Formula	Case	Theory	Remark	Typical nearest-neighbor distance r_NN among Sc atoms [Å]	Characteristic distance from Sc to its nearest Al neighbour [Å]	Typical nearest-neighbor distance r_NN among Al atoms [Å]
Al3Sc with an amorphous structure	generated by melt quenching	DFT-PBEsol	a learned potential made the glass	3.28	2.83	2.63